Calculated properties

According to PBEsol, KRuO4 in I41/a has a formation energy of -1.15 eV per atom.

According to AM05, ZrCr₃Mo₃P₄ in P6̄m2 (remark: doubtful: it includes the strain energy of another functional's geometry) has a formation energy of -0.60 eV per atom.

According to PET-MAD-S 1.6+D3(BJ) (machine-learned potential), WMoS2Se2 in P2/m has a formation energy of -0.86 eV per atom.

According to r2SCAN+SOC, LaGa in Cmcm has a formation energy of -0.64 eV per atom.

At the r2SCAN level, TaRuRh₂ in Cmcm shows a formation energy of -0.49 eV per atom.

According to PBEsol, KAgReCl₆ in P312 has a formation energy of -0.93 eV per atom.

According to LDA, Ba5V5O14 in P-3m1 (remark: doubtful: it includes the strain energy of another functional's geometry) has a formation energy of -3.02 eV per atom.

At the MACE-MPA-0 (machine-learned potential) level, Rb₂CdZn₂O₄ in C2/m shows a formation energy of -1.38 eV per atom.

At the LDA level, a two-dimensional structure of TaMoS₃Te in P2/m (layer count 1) (remark: doubtful: it includes the strain energy of another functional's geometry) shows a formation energy of -0.86 eV per atom.

At the r2SCAN level, SrAu2SnSeS3 in P1 shows a formation energy of -0.81 eV per atom.

According to PBEsol, Gd₃Ag₃Si₂Ge in P6̄2m has a formation energy of -0.67 eV per atom.

According to vdW-DF3-opt2, Y2Pd6B in R-3m (remark: doubtful: it includes the strain energy of another functional's geometry) has a formation energy of -0.85 eV per atom.